First-principles data

Compound & Case & Method & Remark & Overall reaction energy per atom removed [eV] \\
\hline
glassy AlF$_3$ & reaction Al* + 3 F* + Al(CH3)3(g) → Al vacancy + AlF2(CH3)(g) + AlF(CH3)2(g) at a top Al atom (originally bonded to 5 F), 1.39 nm² cell & HSE06-D3(BJ)//r2SCAN+rVV10 & r2SCAN+rVV10 missed its lab check on which materials etch; one site of one small amorphous model & 3.52 \\